Computed values

Within r2SCAN+rVV10, ZnLuRbS3 (space group No. 63) is found to have an energy spacing of the two uppermost valence bands of 0.06 eV. Within r2SCAN+rVV10, AgLiCs2Cl4 (space group No. 99) is found to have an energy spacing of the two uppermost valence bands of 1.01 eV. Mg2Cs2Te3 (space group No. 12) was studied in r2SCAN+rVV10, where its energy spacing of the two uppermost valence bands equals 0.39 eV. C2AS (space group No. 4) was studied in r²SCAN, where its energy spacing of the two uppermost valence bands equals 0.04 eV. Within r²SCAN, In2Ba3TeO9 (space group No. 71) is found to have an energy spacing of the two uppermost valence bands of 0.23 eV. Within r2SCAN+rVV10, Y2CaTe2Se2 (space group No. 10) is found to have an energy spacing of the two uppermost valence bands of 0.00 eV. Within r2SCAN+rVV10, Ac2PrNa3Te6 (space group No. 12) is found to have an energy spacing of the two uppermost valence bands of 0.01 eV. Within r2SCAN+rVV10, SnCa2SrSe4 (space group No. 10) is found to have an energy spacing of the two uppermost valence bands of 1.04 eV. tetragonal lanthanum fluoride selenide was studied in r²SCAN, where its energy spacing of the two uppermost valence bands equals 0.00 eV. Sm2SeO6 (space group No. 14) was studied in r²SCAN, where its energy spacing of the two uppermost valence bands equals 0.00 eV. Within r²SCAN, Ba2BiInO6 (space group Pn-3) is found to have an energy spacing of the two uppermost valence bands of 0.00 eV. Within r²SCAN, CdInO5As (space group No. 15) is found to have an energy spacing of the two uppermost valence bands of 0.05 eV. Pa4Na3CsO12 (space group No. 204) was studied in r²SCAN, where its energy spacing of the two uppermost valence bands equals 0.00 eV. Within r2SCAN+rVV10, Tb3NTe3 (space group P21/c) is found to have an energy spacing of the two uppermost valence bands of 0.23 eV. Within r²SCAN, BiNaSi2O6 (space group No. 15) is found to have an energy spacing of the two uppermost valence bands of 0.10 eV. Within r²SCAN, BaHI3O9 (space group No. 14) is found to have an energy spacing of the two uppermost valence bands of 0.00 eV. H2Cl2Br2 (space group No. 2) was studied in r2SCAN+rVV10, where its energy spacing of the two uppermost valence bands equals 0.11 eV. KInSe2O8 (space group No. 148) was studied in r²SCAN, where its energy spacing of the two uppermost valence bands equals 0.00 eV. TiInCu3S4 (space group No. 11) was studied in r²SCAN, where its energy spacing of the two uppermost valence bands equals 0.03 eV. Within r²SCAN, ferroelectric barium aluminate is found to have an energy spacing of the two uppermost valence bands of 0.00 eV. Within r2SCAN+rVV10, SeI3 (space group No. 12) is found to have an energy spacing of the two uppermost valence bands of 0.08 eV. Within r²SCAN, Ta6Mg3O11 (space group No. 164) is found to have an energy spacing of the two uppermost valence bands of 0.00 eV. NaKRbCl3 (space group No. 11) was studied in r2SCAN+rVV10, where its energy spacing of the two uppermost valence bands equals 0.00 eV. Within r2SCAN+rVV10, NbCs3Po4 (space group No. 217) is found to have an energy spacing of the two uppermost valence bands of 0.00 eV.